Relaxed structures from a DFT study of Nb at the Σ7 (0001) twist grain boundary in hcp Ru

They can include metastable forms and reference structures, such as a clean host or a free molecule. Learned potentials proposed many of the starting structures, and made any amorphous part.

A slab (NbRu251), relaxed in r2SCAN with the first 42 atoms held:
252
Lattice="12.3917 0 0 -6.1959 10.7316 0 0 0 36.44" pbc="T T F"
Ru -0.404 1.616 17.037
Ru 4.999 2.562 17.022
Ru 7.678 3.186 17.038
Ru 5.791 5.193 17.037
Ru -1.197 6.139 17.022
Ru 1.482 6.764 17.038
Ru -0.404 8.771 17.037
Ru 4.999 9.717 17.022
Ru -4.714 10.341 17.038
Ru 4.094 0.047 17.108
Ru 6.776 0.592 17.065
Ru 9.41 1.075 17.054
Ru 2.312 2.092 17.068
Ru 10.29 3.625 17.108
Ru 0.58 4.17 17.065
Ru 3.214 4.652 17.054
Ru 8.508 5.67 17.068
Ru 4.094 7.202 17.108
Ru 6.776 7.747 17.065
Ru -2.982 8.229 17.054
Ru 2.312 9.247 17.068
Ru 2.089 3.521 19.33
Ru 8.285 7.098 19.33
Ru 2.089 10.676 19.33
Ru 5.636 0.456 19.384
Ru 2.968 0.955 19.371
Ru 0.403 1.478 19.4
Ru 10.098 1.994 19.373
Ru 7.394 2.418 19.402
Ru 4.719 3.048 19.416
Ru -0.56 4.034 19.384
Ru 9.164 4.532 19.371
Ru 6.599 5.055 19.4
Ru 3.901 5.571 19.373
Ru 1.198 5.995 19.402
Ru -1.477 6.625 19.416
Ru 5.636 7.611 19.384
Ru 2.968 8.11 19.371
Ru 0.403 8.633 19.4
Ru -2.294 9.148 19.373
Ru -4.998 9.573 19.402
Ru 4.719 10.202 19.416
Ru 8.224 0.062 6.5
Ru 10.879 0.572 6.503
Ru 1.144 1.086 6.502
Ru 3.799 1.597 6.501
Ru 6.456 2.105 6.503
Ru 9.108 2.616 6.501
Ru -0.624 3.127 6.501
Ru 2.029 3.639 6.5
Ru 4.683 4.149 6.503
Ru 7.34 4.663 6.502
Ru -2.397 5.174 6.501
Ru 0.26 5.682 6.503
Ru 2.913 6.193 6.501
Ru 5.571 6.705 6.501
Ru -4.167 7.216 6.5
Ru -1.513 7.726 6.503
Ru 1.144 8.241 6.502
Ru 3.799 8.751 6.501
Ru 6.456 9.259 6.503
Ru -3.283 9.771 6.501
Ru -0.625 10.282 6.501
Ru 4.095 0.062 8.548
Ru 6.75 0.574 8.546
Ru 9.406 1.086 8.545
Ru -0.331 1.596 8.544
Ru 2.325 2.107 8.546
Ru 4.98 2.618 8.544
Ru 7.636 3.129 8.544
Ru -2.101 3.64 8.548
Ru 0.554 4.151 8.546
Ru 3.21 4.663 8.545
Ru 5.865 5.173 8.544
Ru 8.521 5.684 8.546
Ru -1.216 6.195 8.544
Ru 1.44 6.706 8.544
Ru 4.095 7.217 8.548
Ru 6.75 7.728 8.546
Ru -2.985 8.24 8.545
Ru -0.331 8.75 8.544
Ru 2.325 9.261 8.546
Ru 4.98 9.773 8.543
Ru -4.756 10.284 8.544
Ru 8.225 0.062 10.672
Ru 10.88 0.575 10.686
Ru 1.145 1.084 10.683
Ru 3.798 1.595 10.678
Ru 6.455 2.106 10.684
Ru 9.111 2.617 10.679
Ru -0.627 3.13 10.678
Ru 2.029 3.64 10.672
Ru 4.684 4.152 10.686
Ru 7.341 4.661 10.683
Ru -2.397 5.172 10.678
Ru 0.259 5.683 10.685
Ru 2.915 6.194 10.68
Ru 5.569 6.707 10.678
Ru -4.167 7.217 10.672
Ru -1.512 7.729 10.686
Ru 1.145 8.239 10.683
Ru 3.798 8.749 10.679
Ru 6.455 9.26 10.685
Ru -3.281 9.772 10.679
Ru -0.627 10.284 10.678
Ru 4.097 0.062 12.845
Ru 6.752 0.574 12.834
Ru 9.404 1.086 12.836
Ru -0.337 1.597 12.832
Ru 2.326 2.106 12.836
Ru 4.984 2.613 12.83
Ru 7.638 3.137 12.832
Ru -2.099 3.639 12.845
Ru 0.556 4.151 12.834
Ru 3.208 4.663 12.836
Ru 5.858 5.174 12.832
Ru 8.522 5.684 12.836
Ru -1.212 6.19 12.83
Ru 1.442 6.714 12.832
Ru 4.097 7.216 12.845
Ru 6.752 7.728 12.834
Ru -2.988 8.24 12.836
Ru -0.337 8.751 12.832
Ru 2.326 9.261 12.836
Ru 4.984 9.768 12.83
Ru -4.754 10.291 12.832
Ru 8.224 0.058 14.925
Ru 2.028 3.635 14.925
Ru 8.224 7.212 14.925
Ru 10.87 0.561 14.966
Ru 1.134 1.103 14.961
Ru 3.792 1.587 14.96
Ru 6.476 2.106 14.961
Ru 9.116 2.617 14.969
Ru -0.623 3.14 14.961
Ru 4.675 4.138 14.966
Ru 7.33 4.68 14.961
Ru -2.404 5.164 14.96
Ru 0.28 5.682 14.961
Ru 2.92 6.194 14.969
Ru 5.573 6.718 14.961
Ru -1.521 7.715 14.966
Ru 1.134 8.257 14.961
Ru 3.793 8.741 14.96
Ru 6.476 9.26 14.961
Ru -3.276 9.771 14.969
Ru -0.622 10.295 14.961
Ru 1.524 0.43 21.478
Ru 11.258 0.978 21.478
Ru 8.607 1.468 21.477
Ru 5.921 1.979 21.472
Ru 3.272 2.49 21.479
Ru 0.629 3.008 21.48
Ru 10.359 3.515 21.515
Ru 7.719 4.008 21.477
Ru 5.062 4.556 21.476
Ru 2.409 5.046 21.478
Ru -0.274 5.557 21.473
Ru -2.924 6.068 21.476
Ru 6.825 6.586 21.469
Ru 4.163 7.093 21.513
Ru 1.522 7.584 21.478
Ru -1.133 8.133 21.477
Ru -3.787 8.622 21.477
Ru 5.921 9.133 21.471
Ru 3.271 9.646 21.478
Ru 0.629 10.163 21.469
Ru -2.034 10.671 21.514
Ru 5.643 0.444 23.604
Ru 2.988 0.962 23.606
Ru 0.342 1.468 23.607
Ru 10.071 1.983 23.607
Ru 7.411 2.485 23.607
Ru 4.758 3.008 23.608
Ru 2.103 3.518 23.593
Ru -0.553 4.023 23.603
Ru 9.184 4.537 23.601
Ru 6.537 5.044 23.605
Ru 3.874 5.561 23.604
Ru 1.215 6.062 23.611
Ru -1.439 6.589 23.608
Ru -4.092 7.093 23.591
Ru 5.643 7.601 23.601
Ru 2.988 8.116 23.602
Ru 0.342 8.624 23.608
Ru -2.321 9.137 23.604
Ru -4.98 9.639 23.606
Ru 4.754 10.163 23.608
Ru 2.101 10.671 23.594
Ru 1.519 0.453 25.747
Ru 11.244 0.964 25.748
Ru -0.252 5.559 25.746
Ru 5.938 9.138 25.749
Ru 8.599 1.472 25.766
Ru 5.942 1.979 25.754
Ru 3.279 2.487 25.754
Ru 0.628 3.005 25.781
Ru 10.364 3.508 25.76
Ru 7.707 4.027 25.753
Ru 5.051 4.536 25.751
Ru 2.392 5.051 25.753
Ru -2.912 6.069 25.756
Ru 6.824 6.582 25.754
Ru 4.168 7.094 25.763
Ru 1.512 7.6 25.762
Ru -1.142 8.118 25.755
Ru -3.796 8.623 25.757
Ru 3.278 9.646 25.761
Ru 0.628 10.16 25.764
Ru -2.031 10.673 25.773
Ru 5.644 0.447 27.895
Ru 2.984 0.965 27.909
Ru 0.336 1.472 27.909
Ru 10.077 1.981 27.91
Ru 7.419 2.494 27.891
Ru 4.765 3.001 27.887
Ru 2.103 3.516 27.904
Ru -0.549 4.025 27.907
Ru 9.182 4.539 27.883
Ru 6.525 5.049 27.882
Ru 3.876 5.559 27.883
Ru 1.215 6.064 27.912
Ru -1.437 6.587 27.887
Ru -4.091 7.088 27.879
Ru 5.649 7.605 27.881
Ru 2.988 8.111 27.889
Ru 0.335 8.625 27.896
Ru -2.325 9.138 27.889
Ru -4.978 9.643 27.886
Ru 4.755 10.154 27.887
Ru 2.103 10.671 27.892
Ru 1.542 0.391 29.95
Ru 5.935 1.969 29.939
Ru 7.712 4.036 29.935
Ru 5.047 4.54 29.926
Ru -2.908 6.064 29.927
Ru 6.823 6.581 29.93
Ru 4.176 7.086 29.938
Ru 1.514 7.595 29.95
Ru -1.131 8.122 29.94
Ru -3.806 8.623 29.937
Ru 5.941 9.141 29.926
Ru 3.276 9.655 29.941
Ru 0.627 10.159 29.939
Ru 11.205 0.918 29.95
Ru 8.603 1.478 29.952
Ru 3.345 2.477 29.952
Nb 0.626 3.002 30.046
Ru 10.302 3.521 29.952
Ru 2.433 5.102 29.951
Ru -0.275 5.62 29.951
Ru -2.035 10.675 29.953

A slab (NbRu251), relaxed in r2SCAN with the first 42 atoms held:
252
Lattice="12.3917 0 0 -6.1959 10.7316 0 0 0 36.44" pbc="T T F"
Ru -0.404 1.616 17.037
Ru 4.999 2.562 17.022
Ru 7.678 3.186 17.038
Ru 5.791 5.193 17.037
Ru -1.197 6.139 17.022
Ru 1.482 6.764 17.038
Ru -0.404 8.771 17.037
Ru 4.999 9.717 17.022
Ru -4.714 10.341 17.038
Ru 4.094 0.047 17.108
Ru 6.776 0.592 17.065
Ru 9.41 1.075 17.054
Ru 2.312 2.092 17.068
Ru 10.29 3.625 17.108
Ru 0.58 4.17 17.065
Ru 3.214 4.652 17.054
Ru 8.508 5.67 17.068
Ru 4.094 7.202 17.108
Ru 6.776 7.747 17.065
Ru -2.982 8.229 17.054
Ru 2.312 9.247 17.068
Ru 2.089 3.521 19.33
Ru 8.285 7.098 19.33
Ru 2.089 10.676 19.33
Ru 5.636 0.456 19.384
Ru 2.968 0.955 19.371
Ru 0.403 1.478 19.4
Ru 10.098 1.994 19.373
Ru 7.394 2.418 19.402
Ru 4.719 3.048 19.416
Ru -0.56 4.034 19.384
Ru 9.164 4.532 19.371
Ru 6.599 5.055 19.4
Ru 3.901 5.571 19.373
Ru 1.198 5.995 19.402
Ru -1.477 6.625 19.416
Ru 5.636 7.611 19.384
Ru 2.968 8.11 19.371
Ru 0.403 8.633 19.4
Ru -2.294 9.148 19.373
Ru -4.998 9.573 19.402
Ru 4.719 10.202 19.416
Ru 8.225 0.061 6.498
Ru 10.879 0.572 6.501
Ru 1.144 1.086 6.501
Ru 3.799 1.596 6.5
Ru 6.456 2.105 6.501
Ru 9.109 2.616 6.499
Ru -0.624 3.127 6.5
Ru 2.029 3.639 6.498
Ru 4.683 4.149 6.501
Ru 7.34 4.663 6.501
Ru -2.397 5.173 6.5
Ru 0.261 5.682 6.501
Ru 2.913 6.193 6.499
Ru 5.572 6.704 6.5
Ru -4.167 7.216 6.498
Ru -1.513 7.726 6.501
Ru 1.144 8.24 6.501
Ru 3.799 8.751 6.5
Ru 6.456 9.259 6.501
Ru -3.283 9.77 6.499
Ru -0.624 10.281 6.5
Ru 4.095 0.062 8.547
Ru 6.75 0.574 8.545
Ru 9.407 1.086 8.544
Ru -0.33 1.595 8.543
Ru 2.326 2.106 8.545
Ru 4.98 2.618 8.542
Ru 7.636 3.129 8.543
Ru -2.1 3.639 8.547
Ru 0.554 4.151 8.545
Ru 3.211 4.663 8.544
Ru 5.865 5.173 8.543
Ru 8.521 5.683 8.545
Ru -1.216 6.195 8.542
Ru 1.44 6.706 8.543
Ru 4.095 7.216 8.547
Ru 6.75 7.728 8.545
Ru -2.985 8.24 8.544
Ru -0.33 8.75 8.543
Ru 2.326 9.261 8.545
Ru 4.98 9.772 8.543
Ru -4.755 10.283 8.543
Ru 8.225 0.062 10.671
Ru 10.88 0.574 10.685
Ru 1.145 1.084 10.682
Ru 3.799 1.594 10.678
Ru 6.455 2.106 10.684
Ru 9.112 2.617 10.678
Ru -0.627 3.129 10.677
Ru 2.029 3.639 10.671
Ru 4.684 4.151 10.685
Ru 7.341 4.661 10.682
Ru -2.397 5.171 10.678
Ru 0.259 5.683 10.684
Ru 2.916 6.194 10.678
Ru 5.569 6.706 10.677
Ru -4.166 7.216 10.671
Ru -1.512 7.729 10.685
Ru 1.145 8.238 10.682
Ru 3.799 8.749 10.678
Ru 6.455 9.26 10.684
Ru -3.28 9.771 10.678
Ru -0.627 10.284 10.677
Ru 4.097 0.061 12.845
Ru 6.752 0.574 12.833
Ru 9.404 1.085 12.836
Ru -0.337 1.597 12.831
Ru 2.327 2.106 12.835
Ru 4.985 2.613 12.829
Ru 7.638 3.137 12.831
Ru -2.099 3.639 12.845
Ru 0.557 4.151 12.833
Ru 3.208 4.663 12.835
Ru 5.859 5.174 12.831
Ru 8.523 5.683 12.835
Ru -1.211 6.19 12.829
Ru 1.442 6.714 12.831
Ru 4.097 7.216 12.845
Ru 6.752 7.728 12.834
Ru -2.988 8.24 12.836
Ru -0.337 8.751 12.831
Ru 2.327 9.261 12.835
Ru 4.985 9.768 12.829
Ru -4.754 10.291 12.831
Ru 8.224 0.058 14.925
Ru 2.028 3.635 14.925
Ru 8.224 7.212 14.925
Ru 10.87 0.561 14.965
Ru 1.135 1.103 14.96
Ru 3.792 1.587 14.96
Ru 6.476 2.105 14.961
Ru 9.116 2.617 14.968
Ru -0.622 3.141 14.961
Ru 4.674 4.138 14.965
Ru 7.33 4.68 14.961
Ru -2.403 5.164 14.96
Ru 0.28 5.682 14.961
Ru 2.92 6.194 14.968
Ru 5.574 6.718 14.961
Ru -1.521 7.715 14.966
Ru 1.134 8.257 14.96
Ru 3.793 8.742 14.96
Ru 6.476 9.26 14.961
Ru -3.276 9.771 14.968
Ru -0.622 10.295 14.961
Ru 1.523 0.43 21.483
Ru 11.257 0.977 21.475
Ru 8.605 1.468 21.478
Ru 5.923 1.978 21.47
Ru 3.27 2.493 21.482
Ru 0.631 3.009 21.474
Ru 10.356 3.516 21.511
Ru 7.719 4.008 21.478
Ru 5.063 4.556 21.482
Ru 2.408 5.043 21.481
Ru -0.275 5.557 21.477
Ru -2.925 6.069 21.479
Ru 6.826 6.586 21.471
Ru 4.164 7.096 21.511
Ru 1.523 7.587 21.476
Ru -1.134 8.132 21.477
Ru -3.787 8.622 21.478
Ru 5.921 9.133 21.472
Ru 3.271 9.646 21.479
Ru 0.63 10.163 21.471
Ru -2.032 10.668 21.511
Ru 5.644 0.445 23.601
Ru 2.986 0.956 23.594
Ru 0.341 1.461 23.598
Ru 10.068 1.983 23.603
Ru 7.413 2.486 23.608
Ru 4.761 3.014 23.6
Ru 2.103 3.516 23.618
Ru -0.556 4.027 23.593
Ru 9.182 4.538 23.604
Ru 6.537 5.045 23.609
Ru 3.879 5.561 23.595
Ru 1.209 6.066 23.598
Ru -1.44 6.587 23.611
Ru -4.093 7.094 23.596
Ru 5.644 7.603 23.604
Ru 2.989 8.117 23.601
Ru 0.34 8.625 23.608
Ru -2.321 9.135 23.606
Ru -4.981 9.64 23.609
Ru 4.754 10.162 23.61
Ru 2.102 10.671 23.595
Ru 3.299 2.478 25.74
Ru 0.606 2.997 25.739
Ru 2.402 5.07 25.74
Ru 1.515 0.46 25.761
Ru 11.247 0.96 25.757
Ru 8.6 1.47 25.764
Ru 5.939 1.981 25.756
Ru -2.031 3.517 25.769
Ru 7.705 4.026 25.759
Ru 5.043 4.535 25.76
Ru -0.25 5.552 25.758
Ru -2.916 6.07 25.763
Ru 6.824 6.583 25.762
Ru 4.17 7.094 25.768
Ru 1.513 7.606 25.759
Ru -1.141 8.113 25.758
Ru -3.797 8.624 25.764
Ru 5.939 9.139 25.757
Ru 3.277 9.642 25.764
Ru 0.625 10.166 25.763
Ru -2.028 10.667 25.768
Ru 5.645 0.446 27.899
Ru 2.992 0.934 27.904
Ru 0.323 1.446 27.907
Ru 10.067 1.982 27.899
Ru 7.42 2.487 27.901
Ru 4.786 3.008 27.907
Nb 2.103 3.516 27.948
Ru -0.576 4.035 27.906
Ru 9.177 4.539 27.896
Ru 6.529 5.047 27.896
Ru 3.894 5.575 27.905
Ru 1.202 6.092 27.907
Ru -1.436 6.582 27.896
Ru -4.093 7.092 27.888
Ru 5.65 7.609 27.897
Ru 2.99 8.117 27.898
Ru 0.335 8.634 27.901
Ru -2.319 9.129 27.897
Ru -4.979 9.648 27.895
Ru 4.751 10.156 27.901
Ru 2.103 10.67 27.894
Ru 1.516 0.442 29.945
Ru 11.24 0.95 29.946
Ru 8.601 1.47 29.948
Ru 5.952 1.981 29.946
Ru 10.347 3.527 29.948
Ru 7.702 4.027 29.943
Ru 5.059 4.545 29.944
Ru -0.267 5.562 29.944
Ru -2.913 6.075 29.942
Ru 6.827 6.58 29.942
Ru 4.187 7.101 29.948
Ru 1.508 7.617 29.946
Ru -1.138 8.11 29.942
Ru -3.801 8.625 29.942
Ru 5.942 9.143 29.942
Ru 3.276 9.645 29.947
Ru 0.627 10.167 29.948
Ru -2.031 10.65 29.948
Ru 3.314 2.469 29.984
Ru 0.591 2.989 29.984
Ru 2.404 5.089 29.983
